Computed values

Au3 In2 Pd2 (100) surface (C2/m, #12), film thickness 8.6 Å by DFT (PBEsol) (remark: doubtful) -> DOS near E_F (about ±0.2 eV) 0.421 states/eV per atom
Ag1 Au1 Pd1 (100) surface (C2, #5), film thickness 9.2 Å by DFT (r2SCAN) (remark: doubtful) -> DOS near E_F (about ±0.2 eV) 0.338 states/eV per atom
BaZn2AsSb (P4/nmm), (100) surface, 9.7 Å film by DFT (PBEsol) (remark: doubtful) -> DOS near E_F (about ±0.2 eV) 0.381 states/eV per atom
hexagonal ZrO (P-62m), (10-10) surface, 16.7 Å film by DFT (r2SCAN) -> DOS near E_F (about ±0.2 eV) 0.345 states/eV per atom
L21 TiMn2Ge (110) surface, film thickness 8.2 Å by vdW-DF-cx (remark: doubtful) -> DOS near E_F (about ±0.2 eV) 0.850 states/eV per atom, spin polarization near E_F -49.23 %, maximum spin magnetic moment on a single atom 2.277 Bohr magnetons
Mo6 V1 W5 (001) surface (Immm, #71), film thickness 13.3 Å by DFT (r2SCAN) -> DOS near E_F (about ±0.2 eV) 0.605 states/eV per atom
GdCu (Pm-3m), (110) surface, 12.2 Å film by DFT (r2SCAN) -> DOS near E_F (about ±0.2 eV) 0.943 states/eV per atom, spin polarization near E_F 18.80 %, maximum spin magnetic moment on a single atom 7.324 Bohr magnetons
As2 Hf1 Ni1 (001) surface (Pnma, #62), film thickness 13.0 Å by optB88-vdW -> DOS near E_F (about ±0.2 eV) 0.598 states/eV per atom